| Compound | System | Method | Remark | Result |
|---|---|---|---|---|
| CCHCH(O)CHC* dissociation into CCHCHO* and CHC* on Ir(111) | - | optB88-vdW//rev-vdW-DF2 | not checked against measurements | reaction energy (each species adsorbed separately) 0.09 eV |
| clean (100) surface of TiN | reaction MoOCl4 → MoOCl3* + Cl* at a full inhibitor layer of ethanol (bound by EtOH → C2H5O* + ½ H2; 6.7 per nm²), 1.78 nm² periodic slab model | r2SCAN+rVV10 | not checked against measurements; a product has no bond to the surface, and might desorb | reaction energy (from the separated reactants to the adsorbed products) -1.70 eV |
| splitting of adsorbed CH3CH into adsorbed CH2CH and one hydrogen adatom on the silicon-terminated (210) face of TiSi (axis lengths b < c < a) | - | rev-vdW-DF2 | not checked against measurements | reaction energy (each species adsorbed separately) 0.40 eV |
| the reaction C6H6* → cyclo[CCHCHCHCHCH]* + H* on W(110) | - | optB88-vdW//rev-vdW-DF2 | not checked against measurements | reaction energy (each species adsorbed separately) -0.04 eV |
| otherwise H-saturated Si(001)-2×1 with in-plane strain ε∥ = +1.5% | reaction Cl* + H* → HCl(g) (recombinative desorption) at the two atoms of one dimer (Si-Cl and Si-H), 2.44 nm² simulation cell | HSE06-D3(BJ)//r2SCAN+rVV10 | not checked against measurements; a bare dimer is flat rather than buckled in some state; on this stretched face a flat dimer may be lower | reaction energy (to the separated products) 3.00 eV |
| α-cristobalite SiO2(101) terminated by 4.9 non-geminal single silanol groups per nm² | reaction O-Zr(C5H5)(NMe2)2* → O-ZrH(C5H5)(NMe2)* + MeN=CH2 (β-hydride elimination; following O-H* + ZrCp(NMe2)3 → O-Zr(C5H5)(NMe2)2* + HNMe2; the grafted Zr is bonded to one O of the surface), 1.63 nm² simulation cell | HSE06-D3(BJ)//r2SCAN+rVV10 | not checked against measurements | reaction energy (to the separated products) 2.40 eV; reaction energy (to the separated products, at the best site found) 2.30 eV; reaction energy (to the adsorbed products, before desorption) 1.68 eV; desorption energy of the gaseous product 0.73 eV |
| Ru(0001) at a terrace loading of 6.0 Cl/nm² | etch step *RuOCl + *Cl → RuOCl2(g) (the Ru is an adatom, and takes Cl from the terrace), in-plane supercell area: 1.01 nm2 | r2SCAN+rVV10 | not checked against measurements | reaction energy (to the adsorbed products, before desorption) 0.00 eV |
| dissociation of adsorbed CH3OH into adsorbed CH2OH and H on Rh(211) | - | r2SCAN+rVV10//rev-vdW-DF2 | not checked against measurements; the slab's lower magnetic state isn't used | reaction energy (each species adsorbed separately) -0.45 eV |